First-principles data

Task: estimate the LAK ΔSCF on r2SCAN geometries result for an In atom (with a share of the trapped electrons; neighbours O at 2.15, 2.19 and 2.33 Å; nearest metal In at 2.87 Å; 2.96 Å from the defect) at an O vacancy holding one H (charge -1; as H on metal; the missing O was bonded to 2 In, 1 Ga and 1 Zn; nearest metals Ga at 1.7 Å, Zn at 2.6 Å, In at 2.6 Å, In at 3.0 Å and Zn at 3.4 Å) in amorphous InGaZnO4 of low density (4.75 g/cm³) (remark: not checked against measurements; a learned potential made the glass; it may ionize in a larger cell; metals trap two of the electrons, and in HSE06 such forms are almost never as stable as charge +1; includes a lasting rearrangement of the glass; without the cell's charged background, about 0.2 eV higher per unit of positive charge).
Answer: core-level In 3d binding-energy shift (relative to its element's mean in the defect-free film) -0.68 eV